Task: estimate the ωB97M-V//PBE0-D3(BJ) result for the gas-phase reaction vtms → Si(CH2)(CH3)(CHCH2) + CH4 (vtms: vinyltrimethylsilane, SiC5H12) (remark: not checked against measurements).
Answer: molar enthalpy of reaction at 298 K 208.0 kJ mol⁻¹

Q: What does PBE0-D3(BJ) give for the gas-phase reaction BHI2 → BHI + I (remark: not checked against measurements)?
A: The molar enthalpy of reaction at 298 K is 340.0 kJ mol⁻¹ and the reaction entropy ΔS at T = 298 K and p = 1 bar is 133 J/(mol K).

Task: estimate the r²SCAN+rVV10//PBE0-D3(BJ) result for the gas-phase reaction CH3CH2CCH → CH3CHCCH + H (remark: not checked against measurements).
Answer: molar enthalpy of reaction at 298 K 335.9 kJ mol⁻¹

Q: What does RPBE//PBE0-D3(BJ) give for the gas-phase reaction cyclo[CH(CH2CH3)CH2CH2CH2CH2CH2] → cyclo[C(CH2CH3)CH2CH2CH2CH2CH] + H2 (remark: not checked against measurements)?
A: The molar enthalpy of reaction at 298 K is 87.6 kJ mol⁻¹.

Task: estimate the RPBE//PBE0-D3(BJ) result for the gas-phase reaction CH3CHCCCH2 → CH2CCCCH2 + H2 (remark: not checked against measurements).
Answer: molar enthalpy of reaction at 298 K 127.4 kJ mol⁻¹

Q: What does ωB97M(2)//PBE0-D3(BJ) give for the gas-phase reaction V(NEt2)4 + H2O → V(NEt2)3(OH) + HNEt2 (remark: not checked against measurements)?
A: The reaction enthalpy change, ΔH_rxn (298 K) is -29.6 kJ mol⁻¹.

Q: What does optB88-vdW//PBE0-D3(BJ) give for the gas-phase reaction Pt(MeCp)(CH3)3 → Pt(MeCp)(CH3) + C2H6 (remark: not checked against measurements; a ground state's spin is unsure)?
A: The molar enthalpy of reaction at 298 K is 80.0 kJ mol⁻¹.

Task: estimate the ωB97M-V//ωB97X-D3(BJ) result for the gas-phase ligand exchange Nb(CH3O)5 + BH3 → NbH(CH3O)4 + BH2OCH3 (remark: not checked against measurements).
Answer: enthalpy change from reactants to products at 298 K -40.4 kJ mol⁻¹, reaction free energy ΔG at 100 °C and 1 bar -48.0 kJ mol⁻¹, reaction free energy ΔG at 200 °C and 1 bar -49.8 kJ mol⁻¹, reaction free energy ΔG at 300 °C and 1 bar -51.4 kJ mol⁻¹ and reaction free energy ΔG at 400 °C and 1 bar -53.0 kJ mol⁻¹